r2SCAN+rVV10 gives monolayer Ga₂S₃ in the α-In₂Se₃ structure (uniform polarization reversal at fixed lattice, starting with the fourfold metal below and sixfold above, s is the path length over all atoms) (remark: not checked against measurements) an energy relative to the start at s = 2.01 Å of 92.1 meV per 5-atom cell.